DFT results

* W strained −1% glide: PBE in a virtual crystal unstable fault energy 2.19 J/m², tetragonal shear modulus C′ 166 GPa, Peierls stress 1.63 GPa